Simulation summary

| Compound | Space group | Functional | Computed energy band gap [eV] |
|---|---|---|---|
| Ce₂CdN₂Se₂ | P4₂/nmc | HSE06 hybrid DFT | 1.9 |
| Li₂FeO₃ | C2/m | r²SCAN+U | 0.0 |